Compound, Symmetry, Theory, Mean Bader basin volume V_Bader of Hf [Å3], Mean Bader basin volume V_Bader of Au [Å3], Mean Bader basin volume V_Bader of C [Å3], Mean Bader basin volume V_Bader of Bi [Å3]
hexagonal Hf4AuC2Bi, "P-6m2, hexagonal", r2SCAN, 13.5, 26.4, 14.5, 28.4